First-principles data

Task: estimate the PBE result for a (110)-oriented surface of BCa3N3 (#123) (7.5 Å film).
Answer: computed band gap 1.04 eV